According to r²SCAN, Rb$_{2}$SF$_{6}$ (space group C2/m) has a volume of 18.9 A^3/atom.